[hybrid DFT (HSE06)] MgHfZrAg (P4mm), (110)-oriented surface, t_film = 4.5 Å: work function = 3.52 eV